When Ru substituting for Ti (6-fold site) in TiO [P-62m] (1 in 18) is calculated with r2SCAN+rVV10 (remark: doubtful: it includes the strain energy of another functional's geometry), the energy of substitution is 5.25 eV.
We ran LDA on a 2D form of Sc$_2$Sb$_2$Se$_3$Te$_3$ [Cm, no. 8] (number of layers: 2) (remark: doubtful) and found that its electron affinity χ is 4.23 eV.
When the (0001) surface of Bi2Se3 [R-3c] (6.5 Å film) is calculated with PBEsol, the electron affinity χ is 3.92 eV.
When Hf substituting for Nb (site 2 of 2) in NbRh [Pmma] (1 in 12) is calculated with PBEsol, the density of states within about 0.4 eV of the Fermi energy is 0.882 states/eV per atom.
We ran vdW-DF2 on neutral Te$_{Zr}$ in Pt$_2$ZrS$_2$Te$_4$ [P3m1, no. 156] (36-atom cell, μ$_i$ = μ$_i$(pure element)) (remark: doubtful: it includes the strain energy of another functional's geometry) and found that its defect formation enthalpy ΔH$_f$ is 4.59 eV.
When W$_2$Nb$_2$O$_{11}$ [R-3m, no. 166] is calculated with HSE06+D3, the a is 5.632 Å, the lattice constant c is 25.59 Å, the density ρ is 5.169 g/cm^3, the average nearest-neighbor distance is 1.808 Å and the mean interlayer spacing ⟨d⟩ is 8.529 Å.
We ran LDA on As$_{Si}$ (10-fold site) in MoSi$_2$ (molybdenum disilicide) [Pnma, no. 62] (1/16 substitution) and found that its density of states within about 0.4 eV of the Fermi energy is 0.129 states/eV per atom.
We ran PBEsol on neutral v$_{Zn}$ (site 2 of 4) in Zn$_4$Mg$_3$S$_7$ [Cm, no. 8] (42-atom cell, μ$_i$ = μ$_i$(pure element)) (remark: doubtful) and found that its defect formation enthalpy ΔH$_f$ is 4.50 eV.
We ran B3LYP on SrLiAs [Pnma, no. 62] and found that its calculated VBM–CBM gap is 2.20 eV.
We ran HSE06 on a (0 0 1)-oriented surface of PbTe$_2$ [Pa-3, no. 205] (11.4 Å thick) and found that its calculated minimum vertical band gap is 0.957 eV.
We ran HSE06+D3(BJ) on Lu$_{Pt}$ in 1T-platinum diselenide [P-3m1, no. 164] (1/9 substitution) and found that its density of states within about 0.4 eV of the Fermi energy is 0.176 states/eV per atom.
We ran rVV10 on neutral Se$_{i}$ in GaIn$_7$Se$_4$S$_4$ [P1, no. 1] (supercell of 32 atoms) and found that its greatest distance moved by any host atom is 1.555 Å.